Simulation summary

- gaseous Co(CO)(NO)(thf), name: carbonyl(nitrosyl)(tetrahydrofuran)cobalt: G0W0@ωB97X-D3(BJ)//ωB97X-D3(BJ) (remark: not checked against measurements; spin-contaminated) binding energy of the occupied level numbered 31 from the HOMO, degenerate sets counted once 20.9 eV, binding energy of the occupied level numbered 32 from the HOMO, degenerate sets counted once 21.3 eV, binding energy of the occupied level numbered 33 from the HOMO, degenerate sets counted once 24.9 eV, binding energy of the occupied level numbered 34 from the HOMO, degenerate sets counted once 26.1 eV, binding energy of the occupied level numbered 35 from the HOMO, degenerate sets counted once 33.1 eV, binding energy of the occupied level numbered 36 from the HOMO, degenerate sets counted once 33.2 eV
- gaseous NiH(dmamp), name: (1-dimethylamino-2-methyl-2-propoxo)hydridonickel: G0W0@ωB97X-D3(BJ)//ωB97X-D3(BJ) (remark: not checked against measurements) binding energy of the occupied level numbered 31 from the HOMO, degenerate sets counted once 15.2 eV, binding energy of the occupied level numbered 32 from the HOMO, degenerate sets counted once 15.3 eV, binding energy of the occupied level numbered 33 from the HOMO, degenerate sets counted once 16.6 eV, binding energy of the occupied level numbered 34 from the HOMO, degenerate sets counted once 16.7 eV, binding energy of the occupied level numbered 35 from the HOMO, degenerate sets counted once 17.1 eV, binding energy of the occupied level numbered 36 from the HOMO, degenerate sets counted once 18.2 eV